Calculated properties

crystal, case, method, remark, result
wurtzite AlN(0001) film sandwiched between O-terminated RuO₂(101) electrodes under short-circuit conditions, "8 cation planes thick, rutile RuO2 strained to fit the film, single domain, polarized from bottom to top, with one N vacancy in the outermost layer at the top interface, one per 50 Å², neutral cell, planes counted from the interface that the polarization points away from", r2SCAN+rVV10, not checked against measurements; an electrode reconstructed, layer-resolved defect-induced band shift vs. E_F (cation layer 1) -0.04 eV; layer-resolved defect-induced band shift vs. E_F (cation layer 2) -0.09 eV; layer-resolved defect-induced band shift vs. E_F (cation layer 3) -0.15 eV; layer-resolved defect-induced band shift vs. E_F (cation layer 4) -0.21 eV; layer-resolved defect-induced band shift vs. E_F (cation layer 5) -0.27 eV; layer-resolved defect-induced band shift vs. E_F (cation layer 6) -0.33 eV
the reaction Al(CH3)* + H* → Al* + CH4* on Al/Cu-terminated η2-CuAl(001) (axes b < c < a), -, rev-vdW-DF2, this method puts whole depositions too far uphill, reaction energy at infinite separation of the adsorbed species -0.07 eV
α-germanium, "pair made of substitutional Sb and substitutional B, at the measured lattice, charge 0, atom: Ge with 3 Ge at 2.44 to 2.46 Å and 1 Sb at 2.65 Å, 2.6 Å from the defect", r2SCAN ΔSCF, such values missed their lab check; one k-point can split like atoms by about 0.3 eV, Ge 2p core-electron binding energy shift (ΔCEBE) relative to the pristine lattice 0.18 eV; initial-state contribution to the Ge 2p core-level shift relative to the perfect crystal 0.20 eV; final-state contribution to the Ge 2p core-level shift relative to the perfect crystal -0.02 eV
monoanion [Cd(C₄H₄O₆)(OH)(H₂O)₂]⁻ in water solution, "distorted octahedral, singlet, ligand bound by 2 alcohol OH and 1 carboxyl O, protonated at coordinated alcohol O ×2; ligand, in any protonation state: L-tartrate", ωB97M-V/SMD//B3LYP-D4 with no outer waters, -, orbital energy of the HOMO -9.770 eV; E(LUMO) (may correspond to a diffuse state) 0.550 eV; implicit-solvent free energy of solvation -385.0 kJ mol⁻¹; dipole moment μ about the centre of mass 15.35 D